Crystal & Symmetry & System & Theory & Remark & Result \\
\hline
m-HfO2 & - & Y_Hf-Y_Hf complex, charge -1, spin 1/2, about C1 symmetry, nucleus: O with 2 Hf at 2.00 to 2.09 Å and 1 Y at 2.17 Å, 2.82 Å from the atom with the most spin & DD-PBE0 on HSE06 geometries & a lower, rearranged state exists & isotropic ¹⁷O hyperfine coupling a -5.11 MHz; axial ¹⁷O hyperfine coupling b (A∥ = a + 2b) -5.11 MHz; quadrupole coupling eQVzz/h of ¹⁷O 1.37 MHz; net spin on the atom (in its Voronoi cell) 0.028 electrons \\
HfZrO4 & Pc & N on O's site next to Ti on Hf's site, polar orthorhombic phase, Hf and Zr in alternate (001) planes, charge 0, spin 1/2, on the O site with 2 Hf and 1 Zr at a mean 2.11 Å, about C1 symmetry, nucleus: O with 2 Hf at 2.03 to 2.16 Å and 1 Zr at 2.16 Å, 2.69 Å from the atom with the most spin & PBEsol on HSE06 geometries & this charge is never the stable one & isotropic ¹⁷O hyperfine coupling a -10.0 MHz; axial ¹⁷O hyperfine coupling b (A∥ = a + 2b) -8.31 MHz; quadrupole coupling eQVzz/h of ¹⁷O 1.47 MHz; net spin on the atom (in its Voronoi cell) 0.052 electrons \\
rutile GeO2 & - & Zn_Ge, charge +1, spin 3/2, about C2h symmetry, nucleus: O with 3 Ge at 1.87 to 1.92 Å, 2.54 Å from the atom with the most spin, mean of 4 alike & HSE06 & - & isotropic ¹⁷O hyperfine coupling a -1.12 MHz; axial ¹⁷O hyperfine coupling b (A∥ = a + 2b) -2.16 MHz; quadrupole coupling eQVzz/h of ¹⁷O 7.45 MHz; field-gradient asymmetry η 0.05; net spin on the atom (in its Voronoi cell) 0.032 electrons; net s spin on the atom (in its PAW sphere) 0.001 electrons \\
beta-Ga2O3 & - & V_O-Li_Ga complex, charge -1, spin 1/2, on the O site with 3 Ga at a mean 1.91 Å and the Ga site with 6 O at a mean 2.00 Å, about C1 symmetry, nucleus: O with 3 Ga at 1.84 to 1.95 Å, 3.53 Å from the atom with the most spin & DD-PBE0 on HSE06 geometries & this charge is never the stable one & isotropic ¹⁷O hyperfine coupling a -13.1 MHz; axial ¹⁷O hyperfine coupling b (A∥ = a + 2b) -2.36 MHz; quadrupole coupling eQVzz/h of ¹⁷O 5.81 MHz; net spin on the atom (in its Voronoi cell) 0.019 electrons \\
anatase TiO2 & #141 & vanadium atom occupying a Ti lattice site, charge +2, spin 1/2, about C1 symmetry, nucleus: O with 2 Ti at 2.07 to 2.23 Å and 1 V at 2.09 Å, with the most spin & HSE06 & a lower, rearranged state exists & isotropic ¹⁷O hyperfine coupling a -51.5 MHz; axial ¹⁷O hyperfine coupling b (A∥ = a + 2b) -130 MHz; quadrupole coupling eQVzz/h of ¹⁷O -14.0 MHz; field-gradient asymmetry η 0.26; net spin on the atom (in its Voronoi cell) 0.890 electrons; net s spin on the atom (in its PAW sphere) 0.013 electrons \\
α-Al2O3 & R-3c & Mg on Al's site next to Y on Al's site, charge +2, spin 3/2, about C1 symmetry, nucleus: O with 3 Al at 1.90 to 1.95 Å, 1 O at 2.18 Å and 1 Mg at 2.41 Å, 2.79 Å from the atom with the most spin & r²SCAN on HSE06 geometries & in a test radical the isotropic part was over 25% off the all-electron value & isotropic ¹⁷O hyperfine coupling a -28.7 MHz; axial ¹⁷O hyperfine coupling b (A∥ = a + 2b) -30.2 MHz \\
rutile SnO2 & #136 & Cr_Sn, charge +1, spin 1/2, about D2h symmetry, nucleus: O with 3 Sn at 2.04 to 2.09 Å, 3.79 Å from the atom with the most spin, mean of 4 alike & PBEsol on HSE06 geometries & the ground state is unsure & isotropic ¹⁷O hyperfine coupling a -5.80 MHz; axial ¹⁷O hyperfine coupling b (A∥ = a + 2b) -1.16 MHz; quadrupole coupling eQVzz/h of ¹⁷O 6.59 MHz; net spin on the atom (in its Voronoi cell) 0.005 electrons \\
zircon-type HfSiO4 & - & Y_Hf-F_O complex, charge +1, spin 1/2, about Cs symmetry, nucleus: O with 1 Si at 1.60 Å and 2 Hf at 2.14 to 2.30 Å, 2.66 Å from the atom with the most spin, mean of 2 alike & PBEsol on HSE06 geometries & - & isotropic ¹⁷O hyperfine coupling a -1.53 MHz; axial ¹⁷O hyperfine coupling b (A∥ = a + 2b) -9.20 MHz; net spin on the atom (in its Voronoi cell) 0.058 electrons \\
baddeleyite (ZrO2) & - & N_O-N_O complex, charge +2, spin 1, on the O site with 3 Zr at a mean 2.09 Å and the O site with 3 Zr at a mean 2.09 Å, about C1 symmetry, nucleus: O with 3 Zr at 2.07 to 2.12 Å, 2.67 Å from the atom with the most spin & HSE06 & the ground state is unsure & isotropic ¹⁷O hyperfine coupling a -4.00 MHz; axial ¹⁷O hyperfine coupling b (A∥ = a + 2b) -1.98 MHz; quadrupole coupling eQVzz/h of ¹⁷O -0.94 MHz; field-gradient asymmetry η 0.20; net spin on the atom (in its Voronoi cell) 0.022 electrons; net s spin on the atom (in its PAW sphere) 0.001 electrons \\
MgO & #225 & Sc_Mg-Ga_Mg complex, charge -1, spin 1/2, about C2v symmetry, nucleus: O with 5 Mg at 1.96 to 2.15 Å, 3.64 Å from the atom with the most spin, mean of 2 alike & PBEsol on HSE06 geometries & not a gapped ground state in this method & isotropic ¹⁷O hyperfine coupling a -21.0 MHz; axial ¹⁷O hyperfine coupling b (A∥ = a + 2b) -2.34 MHz; quadrupole coupling eQVzz/h of ¹⁷O 0.80 MHz; net spin on the atom (in its Voronoi cell) 0.016 electrons \\